When substitutional sodium on the carbon site (Na_C) in Si2CN4 in Aea2 is calculated with DD-RSH-CAM (remark: this charge state isn't settled), the r_min(Na–N), charge state q = +3 is 2.46 Å, the Na displacement from the ideal lattice site, charge state +3 is 2.82 Å, the r_min(Na–N), charge state q = +2 is 2.51 Å, the Na displacement from the ideal lattice site, charge state +2 is 2.17 Å, the r_min(Na–N), charge state q = +1 is 2.37 Å and the Na displacement from the ideal lattice site, charge state +1 is 2.35 Å.